[rev-vdW-DF2] outward S diffusion at the (100) surface of ferromagnetic Ni, 1.8 S atoms/nm², from its most stable site 2.15 to 4.3 Å deep to that on the surface (remark: not checked against measurements; a host atom moved far off its site; rough, as the saddle is mainly a motion of other atoms; the saddle leads to a state with a displaced host atom): zero-point correction to the barrier = -0.02 eV, rate prefactor (300 °C) = 5.9e+12 s⁻¹